Simulation summary

Formula; Space group; Case; Theory; Remark; Result
a-GaZnO (Ga:Zn = 1:2); -; "Ga atom (bonded to 4 O; 3.32 Å from the defect) at an O vacancy holding one H (charge +1; as H on metal; the missing O was bonded to 1 Ga and 2 Zn; nearest metals Ga at 1.7 Å, Zn at 1.9 Å, Zn at 3.3 Å, Zn at 3.3 Å and Ga at 3.3 Å)"; r2SCAN meta-GGA; "such values missed their lab check; a learned potential made the glass"; "quadrupole coupling C_Q of ⁷¹Ga -20.4 MHz; field-gradient asymmetry η 0.89"
α-Al2O3; R-3c; C on O's site next to Ga on Al's site, charge +3, spin 1/2, about C1 symmetry, nucleus: O with 3 Al at 1.82 to 1.96 Å and 1 Ga at 1.91 Å, 2.69 Å from the atom with the most spin; HSE06 hybrid DFT; -; "principal ¹⁷O hyperfine value (smallest in size) -5.87 MHz; principal ¹⁷O hyperfine value (middle in size) -6.11 MHz; principal ¹⁷O hyperfine value (largest in size) -25.3 MHz; core-polarization part of the isotropic ¹⁷O hyperfine coupling 5.02 MHz"
a free-standing (001) film of 6 cation layers cut from monoclinic (P21/c) Hf0.5Zr0.5O2; -; Hf and Zr in alternate planes, 2×1 cell, bare, doped with 1 Zn for Hf and 1 O vacancy per 53 Å² cell, dopants in the middle layers; LDA on r2SCAN+rVV10 geometries; not checked against measurements; solution energy (taking up wurtzite ZnO and giving off monoclinic HfO2) 1.558 eV per Zn
[Rh(C5H7O2)(H2O)4]²⁺ complex in water; -; "octahedral, singlet, ligand bound by 2 carbonyl O; ligand, in any protonation state: acetylacetonate"; B3LYP-D4/C-PCM with 12 explicit outer waters; -; "mean bond length from Rh to the ligand's carbonyl O 1.996 Å; mean bond length from Rh to water 2.059 Å; number of hydrogen bonds donated to the outer waters 8; number of hydrogen bonds accepted from the outer waters 4"
reaction Ru(PhEt)(chd)(g) + 7 N2H4(g) → Ru(s) + 14 HCN(g) + 16 H2(g); -; PhEt: ethylbenzene, chd: 1,3-cyclohexadiene; ωB97M-V with measured sublimation enthalpies; this method missed its lab check; reaction enthalpy at 298 K 11.70 eV
orthorhombic HfO2; Pca21; magnesium-nitrogen pair (Mg_Hf–N_O), charge +2, spin 1/2, on the O site with 3 Hf at a mean 2.10 Å, about C1 symmetry, nucleus: O with 4 Hf at 2.12 to 2.28 Å, 2.55 Å from the atom with the most spin; PBEsol on HSE06 geometries; the electron may be partly the host's own; "isotropic ¹⁷O hyperfine coupling a -3.51 MHz; axial ¹⁷O hyperfine coupling b (A∥ = a + 2b) -2.97 MHz; quadrupole coupling eQVzz/h of ¹⁷O -1.37 MHz; net spin on the atom (in its Voronoi cell) 0.018 electrons"
gaseous Mg2(C9H20NSi)4 in the saturated vapor over solid Mg2(C9H20NSi)4 (C9H20NSi has SMILES C[Si](C)(C)[N-]C1CCCCC1); -; molecular crystal, space group P-1, 1 formula unit per primitive cell; r2SCAN+rVV10//rev-vdW-DF2; "the same calculation in rev-vdW-DF2 missed its lab check on differences between like compounds; melting and decomposition are ignored; a very soft mode may overstate the entropy and pressure"; mole fraction (at the temperature where the vapor pressure is 1 Torr) 0.020
O vacancy near the interface of SiO2 on the polar faces of Al0.25Ga0.75N; -; SiO2/Al0.25Ga0.75N interface #2 (N-polar, (000-1)), 5.8 Å on the amorphous SiO2 side, bonded to 2 Si; HSE06 hybrid DFT; "one site in one model; a nearby site is lower; a lower state of another sort isn't counted; not converged with the cell's size; this method missed its lab check"; effective correlation energy U (charge +1) -0.18 eV
fluorite CaF2; -; sodium-vacancy pair (Na_Ca–V_F), energetically preferred configuration in each charge state; r2SCAN meta-GGA; not checked against measurements; "lowest principal value of the elastic dipole (positive if it expands the crystal) (charge 0) -0.8 eV; middle principal value of the elastic dipole (positive if it expands the crystal) (charge 0) -0.2 eV; highest principal value of the elastic dipole (positive if it expands the crystal) (charge 0) -0.2 eV"
interstitial H in amorphous In2O3 (in cells of 150 atoms); -; mean of the samples; HSE06 + transition-state theory with r2SCAN prefactors; "a learned potential made the glass; the activation energy is too high, to judge by measurements on In-Ga-Zn oxides"; "log10 of the defect's diffusivity in cm²/s (at 100 °C, Fermi level at the conduction band minimum, with trapping at charge -1) -18.5; log10 of the defect's diffusivity in cm²/s (at 200 °C, Fermi level at the conduction band minimum, with trapping at charge -1) -14.8; log10 of the defect's diffusivity in cm²/s (at 300 °C, Fermi level at the conduction band minimum, with trapping at charge -1) -12.5; log10 of the defect's diffusivity in cm²/s (at 400 °C, Fermi level at the conduction band minimum, with trapping at charge -1) -10.8"
(101) face of α-cristobalite (SiO2) bearing 4.9 single silanols (≡Si–OH) per square nanometre; -; reaction O-H* + Al(iBu)3 → O-Al(iBu)2* + isobutane (first ligand exchange), cell area 1.63 nm²; HSE06-D3(BJ)//r2SCAN+rVV10 with a ωB97M-V cluster correction; not checked against measurements; "adsorption energy before reaction (negative if bound) -1.50 eV; reaction energy (from the separated reactants to the separated products) -2.68 eV; reaction energy (from the separated reactants to the adsorbed products, before desorption) -3.02 eV; desorption energy of the gaseous product 0.35 eV"
C_O with added H near the a-SiO2/a-InGaZnO4 interface; -; 1.2 Å from interface 1 on the amorphous SiO2 side; r2SCAN meta-GGA; "one site in one model; one charge is only metastable; the passivant doesn't stay bonded at the defect; the defect moves or rebonds away from this site; includes a wider rearrangement of the stack; an unsure charge correction; the same calculation in HSE06 missed its lab check"; transition level above valence band of amorphous InGaZnO4 (+5/+4) 1.73 eV
a single Zn adatom on Mo(100); -; -; DFT (PBEsol); the same calculation in r2SCAN+rVV10 missed its lab check on metal adatoms; adsorption energy from the free atom (negative if bound) -2.391 eV
4H-SiC; -; gallium-silicon pair (Ga_Si–Si_C), 4H polytype, charge 0, spin 1/2, on the hexagonal site of Si and the quasi-cubic site of C, about Cs symmetry, nucleus: Si with 3 C at 1.87 to 1.88 Å and 1 Si at 2.15 Å, 2.15 Å from the atom with the most spin, mean of 2 alike; HSE06 hybrid DFT; -; "net spin on the atom (in its Voronoi cell) 0.021 electrons; net p spin on the atom (in its PAW sphere) 0.005 electrons; net d spin on the atom (in its PAW sphere) 0.005 electrons"
reactant complex of the gas-phase reaction MoH2Cp2 + C6H5OH → MoH2(OC6H5)Cp + CpH; -; "singlet; second reactant: a molecular model of a phenolic hydroxyl; surface modeled: an oxidised carbon mask, or a resist"; ωB97X-D3(BJ); -; "Mo-C distance (bond that the reaction breaks) 2.23 Å; Mo-C Mayer bond order (bond that the reaction breaks) 2.46; H-O distance (bond that the reaction breaks) 0.98 Å; H-O Mayer bond order (bond that the reaction breaks) 0.91; Mo-O distance (bond that the reaction forms) 3.62 Å; Mo-O Mayer bond order (bond that the reaction forms) 0.00"
one fluorine atom on suspended defect-free monolayer 1H-WSe2; -; -; HSE06-D3(BJ) on r2SCAN+rVV10 geometries; barely checked against measurements; "binding energy (at its deepest site, against the free atom, positive if bound) 1.25 eV; energy relative to ½ F2 (at its deepest site) -0.50 eV"
amorphous In-Zn oxide (In:Zn = 1:5); -; "Zn atom (with a share of the trapped electrons; neighbours O at 1.95, 2.02 and 2.02 Å; nearest metal In at 2.55 Å; 4.16 Å from the defect) at interstitial H (charge -1; as a hydroxyl; nearest metals Zn at 2.4 Å, Zn at 2.4 Å, Zn at 2.7 Å, Zn at 2.7 Å and Zn at 3.0 Å)"; LAK ΔSCF on r2SCAN geometries; "not checked against measurements; a learned potential made the glass; it may ionize in a larger cell; metals trap two of the electrons, and in HSE06 such forms are almost never as stable as charge +1; includes a lasting rearrangement of the glass; without the cell's charged background, about 0.2 eV higher per unit of positive charge"; core-level Zn 2p binding-energy shift (relative to its element's mean in the defect-free film) -0.22 eV
gas-phase conversion of MoOCl3F to MoOCl2F2 via protonolysis by HF with release of HCl; -; -; transition-state theory with Eckart tunneling on ωB97M-V//ωB97X-D3(BJ); this method missed its lab check on rates; "log10 of the reaction probability per collision (100 °C, high-pressure limit) -7.7; log10 of the reaction probability per collision (200 °C, high-pressure limit) -7.0; log10 of the reaction probability per collision (300 °C, high-pressure limit) -6.5; log10 of the reaction probability per collision (400 °C, high-pressure limit) -6.2"
HCOO adsorbed on Ir(111) precovered with 7.8 CO per nm²; -; 1.03 nm² cell; r2SCAN+rVV10//rev-vdW-DF2; the same calculation in rev-vdW-DF2 missed its lab check on clean surfaces; "formation energy (against H2O(g), CH4(g) and H2(g)) 1.28 eV; change in adsorption energy from the clean surface (positive if weaker) 0.15 eV"
pristine Si0.5Ge0.5(100) with buckled dimers in a p(2×2) arrangement; -; "surface Si atom (bonded to 3 Si and Ge, and to Ru of the adsorbate; 1.7 Å below the adsorbate-free surface's top heavy atom) beside intact adsorbed Ru(EtCp)2, surface coverage 0.82 nm⁻²"; r2SCAN+rVV10; "one random arrangement of the alloy; partly dissociated, with a bond stretched by over 18%"; "shortest bond length Si-Si 2.38 Å; longest bond length Si-Si 2.39 Å; bond length Si-Ge 2.40 Å; bond length Si-Ru (to the adsorbate) 2.60 Å"
beta-Ga2O3; -; fluorine-vacancy pair (F_O–V_Ga), CN(Ga site) = 4 O at 1.84 Å on average, CN(O site) = 3 Ga at 1.91 Å on average, total moment 1 μ_B in the -1 charge state and 0 μ_B in the -2 charge state, using the metastable structure of the -2 charge state; HSE06 hybrid DFT; -; "transition level above valence band (-1/-2) 2.23 eV; transition level below conduction band (-1/-2) 1.98 eV"
Ir self-diffusion along the coincidence interface of Ir(111) with O-terminated α-quartz SiO2(0001); -; matched at 13:4 surface cells, rotated by 13.9°, SiO2 strained by -0.4% and -0.4%; RPBE; "the same calculation in r2SCAN missed its lab check; an idealized interface; metastable, as the host can rebuild around the defect"; "formation energy of the Ir vacancy 0.14 eV; formation energy of the Ir self-interstitial 1.02 eV"
beta-Si3N4; P63/m; phosphorus-titanium pair (P_Si–Ti_Si), charge +1, atom: Ti with 4 N at 1.86 to 1.94 Å, part of the defect; r2SCAN ΔSCF; such values missed their lab check, which had only other elements; "core-level Ti 2p binding-energy shift (relative to Ti on Si's site at charge 0) 0.62 eV; initial-state part of the Ti 2p shift (relative to Ti on Si's site at charge 0) 0.69 eV; final-state (screening) part of the Ti 2p shift (relative to Ti on Si's site at charge 0) -0.07 eV"
reaction SiF* → F* + Si* on Si-terminated tetragonal WSi2(112) precovered with 16.9 Si per nm²; -; supercell area of 1.24 nm²; r2SCAN+rVV10//rev-vdW-DF2; "the same calculation in rev-vdW-DF2 missed its lab check on clean surfaces' barriers; the layer has a lower arrangement that the search missed; the surface itself rearranges; counts from the reactant's rearranged layer"; energy of the transition state less that on the clean surface, both relative to the gas 0.05 eV
tetragonal HfSiO4; I41/amd; aluminum-nitrogen pair (Al_Si–N_O), charge +3, spin 1/2, about C1 symmetry, nucleus: N with 1 O at 1.16 Å, part of the defect and with the most spin; HSE06 hybrid DFT; -; "principal ¹⁴N hyperfine value (smallest in size) -19.5 MHz; principal ¹⁴N hyperfine value (middle in size) -23.9 MHz; principal ¹⁴N hyperfine value (largest in size) 105 MHz; core-polarization part of the isotropic ¹⁴N hyperfine coupling -42.9 MHz"
tetragonal Pt2Si; I4/mmm; -; r2SCAN meta-GGA; not checked against measurements; bulk ballistic conductance per area at 300 K (along [010]) 0.497 ×10¹⁵ S/m²
ZnSe (F-43m) with As on 3.12% of the Se sites (6.9×10²⁰ cm⁻³); -; periodic array of neutral dopants, at the undoped r2SCAN lattice, no spin-orbit coupling; LAK on r2SCAN geometries; not checked against measurements; "magnetic moment per dopant 0.46 μB; magnetic moment on As 0.08 μB; magnetic moment on As's neighbors 0.04 μB"
the aqueous cleavage of the Si-N bond of SiF3-N(SiH3)2 (a cluster model of silicon nitride) by HF; -; 4 further explicit waters, etchant at 1 mol/L, associative path; ωB97M-V/C-PCM//B3LYP-D4; this method missed its lab check; "Gibbs energy of the fourth transition state relative to the separated reactants (Si-N breaks, 25 °C) -6.7 kJ/mol; Gibbs energy of the product complex relative to the separated reactants (25 °C) -25.4 kJ/mol"
the reaction CH2N(CH2)CH2CH2N* → CH2N(CH)CH2CH2N* + H* on Co/Si-terminated CoSi2(110); -; -; optB88-vdW//rev-vdW-DF2; not checked against measurements; reaction energy (each species adsorbed separately) 0.12 eV
bare In0.5Ga0.5As(110); -; "surface Ga atom (bonded to 3 As, and to O of the adsorbate; 0.5 Å below the adsorbate-free surface's top heavy atom) beside intact adsorbed O3, coverage 0.69 per nm²"; PBEsol ΔSCF on r2SCAN+rVV10 geometries; "its lab check passed, but had no case like this; the alloy is an ordered stand-in; at best metastable, as a reacted form is lower"; core-level Ga 2p3/2 binding-energy shift (relative to the substrate's own line) -0.46 eV
transition state of the gas-phase protolysis Ti(N(CH3)2)3Cp + N2H4 → Ti(N(CH3)2)3(NH2NH) + CpH; -; via the spin-singlet route; ωB97X-D3(BJ); -; "H-C distance (forming bond) 1.41 Å; H-C Mayer bond order (forming bond) 0.55"
five-coordinate site of GaF3(01-12); -; reaction Ga* + 3 F* + 2 SiH4(g) → Ga vacancy + GaH2F(g) + 2 SiH3F(g) at a top Ga atom (originally bonded to 5 F), 2.01 nm² supercell; ωB97M-V//r2SCAN+rVV10; r2SCAN+rVV10 missed its lab check on which materials etch; overall reaction energy per atom removed 3.19 eV